First-principles data

r2SCAN gives cubic Cs2KLuF6 (Fm-3m) (remark: without LO-TO splitting) a top zone-centre optical mode of 499 cm-1.